Computed values

Task: estimate the transition-state theory on r²SCAN+rVV10 result for a single Ti atom adsorbed on the Ru(0001) surface at a biaxial tensile strain of 3% (remark: not checked against measurements).
Answer: per-path rate constant for hopping in the lowest-barrier direction at 25 °C 1e+06 s⁻¹, per-path rate constant for hopping in the lowest-barrier direction at 100 °C 2.3e+07 s⁻¹, per-path rate constant for hopping in the lowest-barrier direction at 250 °C 7.8e+08 s⁻¹ and per-path rate constant for hopping in the lowest-barrier direction at 400 °C 5.6e+09 s⁻¹

Task: estimate the transition-state theory on r²SCAN+rVV10 result for a single F adatom on Au(100) (remark: this method missed its lab check on barriers).
Answer: per-path rate constant for hopping in the lowest-barrier direction at 25 °C 2.5e+10 s⁻¹, per-path rate constant for hopping in the lowest-barrier direction at 100 °C 7e+10 s⁻¹ and per-path rate constant for hopping in the lowest-barrier direction at 250 °C 2.3e+11 s⁻¹

Task: estimate the transition-state theory on r²SCAN+rVV10 result for a single Ti adatom on Al(111) under 3% of biaxial compression (remark: not checked against measurements; functionals disagree on its spin; only a scale, as the barrier is under 3 kT).
Answer: per-path rate constant for hopping in the lowest-barrier direction at 25 °C 1.9e+11 s⁻¹, per-path rate constant for hopping in the lowest-barrier direction at 100 °C 3.3e+11 s⁻¹, per-path rate constant for hopping in the lowest-barrier direction at 250 °C 6.4e+11 s⁻¹ and per-path rate constant for hopping in the lowest-barrier direction at 400 °C 9.2e+11 s⁻¹

Q: What does transition-state theory on RPBE with PBEsol's prefactor give for an isolated Co adatom on Rh(111) covered with 0.25 ML of C (remark: not checked against measurements; the added element's arrangement is assumed)?
A: The per-path rate constant for hopping in the lowest-barrier direction at 25 °C is 2.2e-12 s⁻¹, the per-path rate constant for hopping in the lowest-barrier direction at 100 °C is 1.9e-07 s⁻¹, the per-path rate constant for hopping in the lowest-barrier direction at 250 °C is 0.079 s⁻¹ and the per-path rate constant for hopping in the lowest-barrier direction at 400 °C is 100 s⁻¹.